We ran r2SCAN ΔSCF on r2SCAN+rVV10 geometries on a surface Cu atom (bonded to 9 Cu, and to O of the adsorbate; 0.1 Å above the adsorbate-free surface's top heavy atom; one of 3 alike) beside adsorbed atomic O on uncovered (111) face of copper (coverage 1.14 per nm²) and found that its Cu 2p3/2 core-level binding energy (CLBE, Fermi-level reference, aligned to one measured peak) is 932.39 eV, its Cu 2p3/2 binding energy shift relative to the substrate peak is -0.41 eV, its Cu 2p3/2 BE shift from the substrate line (initial-state part only) is -0.12 eV and its core-hole screening contribution to the Cu 2p3/2 BE shift relative to the substrate signal is -0.29 eV.